Q: What does r2SCAN+rVV10 give for Sr5Ta6O20 in P21?
A: The density is 7.19 g/cc, the energy relative to competing phases is 20 meV per atom and the cohesive energy (E_coh) is 7.11 eV/atom.

Q: What does HSE06 give for Ag₂SiTe₃ in Imm2, #44?
A: The density is 5.66 g/cc.

Q: What does r2SCAN give for Cd₄SeS₃ in I-42m, #121?
A: The density is 4.95 g/cc, the energy relative to competing phases is 5 meV per atom and the cohesive energy (E_coh) is 2.75 eV/atom.

Q: What does r2SCAN give for CuLi₇Cl₈ in Fm-3m, #225?
A: The density is 2.46 g/cc, the energy relative to competing phases is 28 meV per atom and the cohesive energy (E_coh) is 3.44 eV/atom.

Q: What does r2SCAN give for Ba₃NaSiS₃ in Pban, #50?
A: The density is 3.70 g/cc and the cohesive energy (E_coh) is 4.40 eV/atom.

Task: estimate the r2SCAN+rVV10 result for In₄SeS₃ in P3m1, #156.
Answer: density 4.84 g/cc, energy relative to competing phases 15 meV per atom and cohesive energy (E_coh) 3.49 eV/atom

Q: What does r2SCAN+rVV10 give for Sc₂GeSe₄ in R-3m, #166?
A: The density is 4.78 g/cc, the energy relative to competing phases is 96 meV per atom and the cohesive energy (E_coh) is 4.70 eV/atom.

Q: What does r2SCAN give for CrFeCo4Si2 in P4/mmm?
A: The density is 7.59 g/cc, the energy relative to competing phases is -7 meV per atom, the cohesive energy (E_coh) is 4.92 eV/atom and the density of states at the Fermi level is 0.33 per eV per atom.

Q: What does r2SCAN give for Sc₂La₂Sr₂GeSiO₁₂ in R3, #146?
A: The density is 5.88 g/cc, the energy relative to competing phases is 56 meV per atom and the cohesive energy (E_coh) is 6.44 eV/atom.

Q: What does r2SCAN+U give for Gd7Cu16UO32 in P2?
A: The density is 7.62 g/cc and the energy relative to competing phases is 34 meV per atom.

Q: What does r2SCAN give for SiB₂O₅ in Pna2₁, #33?
A: The density is 2.20 g/cc, the energy relative to competing phases is 42 meV per atom and the cohesive energy (E_coh) is 6.59 eV/atom.

Task: estimate the r2SCAN result for AlGaTeO₆ in P4₂nm, #102.
Answer: density 5.92 g/cc, energy relative to competing phases 3 meV per atom and cohesive energy (E_coh) 4.88 eV/atom

Task: estimate the r2SCAN+U result for Mn₅Ba₄Rb₂TeO₁₈ in R-3m, #166.
Answer: density 5.85 g/cc and energy relative to competing phases 43 meV per atom

Task: estimate the r2SCAN+rVV10 result for Cs4MgCd5Te8 in I222.
Answer: density 5.22 g/cc, energy relative to competing phases 0 meV per atom and cohesive energy (E_coh) 2.69 eV/atom

Q: What does r2SCAN give for Sc2Zr17Cu6Ga3Si25S4 in Amm2?
A: The density is 5.35 g/cc, the energy relative to competing phases is 25 meV per atom, the cohesive energy (E_coh) is 5.48 eV/atom and the density of states at the Fermi level is 0.28 per eV per atom.

Q: What does r2SCAN+rVV10 give for CdPb₂S₃ in P3m1, #156?
A: The density is 7.17 g/cc, the energy relative to competing phases is 30 meV per atom and the cohesive energy (E_coh) is 3.47 eV/atom.

Task: estimate the r2SCAN result for TcZr₃Y₁₁NaO₂₄ in P1, #1.
Answer: density 5.08 g/cc, energy relative to competing phases 96 meV per atom and cohesive energy (E_coh) 7.01 eV/atom

Q: What does r2SCAN+U give for inverse spinel nickel gallium oxide in P4₁22, #91?
A: The density is 6.16 g/cc and the energy relative to competing phases is -45 meV per atom.

Q: What does r2SCAN give for Ga₃Zr₄Si₄ in Cmcm, #63?
A: The density is 5.95 g/cc, the energy relative to competing phases is 46 meV per atom, the cohesive energy (E_coh) is 5.22 eV/atom and the density of states at the Fermi level is 0.32 per eV per atom.

Q: What does r2SCAN+rVV10 give for Cu₅Th₂Sr₃NaSi₅ in R3m, #160?
A: The density is 5.47 g/cc, the energy relative to competing phases is 49 meV per atom, the cohesive energy (E_coh) is 4.48 eV/atom and the density of states at the Fermi level is 0.28 per eV per atom.

Task: estimate the r2SCAN+rVV10 result for CsGaSe2-mC16 in C2/c.
Answer: density 4.50 g/cc, energy relative to competing phases 24 meV per atom and cohesive energy (E_coh) 3.46 eV/atom

Q: What does r2SCAN+rVV10 give for SrPbS2 in R-3m?
A: The density is 5.54 g/cc, the energy relative to competing phases is 25 meV per atom and the cohesive energy (E_coh) is 4.37 eV/atom.

Task: estimate the PBEsol result for Ac2GaAlO6 in Fm-3m.
Answer: density 9.16 g/cc and energy relative to competing phases 1 meV per atom

Q: What does r2SCAN give for Ta₃Ba₃O₁₀ in Cmcm, #63?
A: The density is 7.93 g/cc, the energy relative to competing phases is 13 meV per atom, the cohesive energy (E_coh) is 6.91 eV/atom and the density of states at the Fermi level is 0.23 per eV per atom.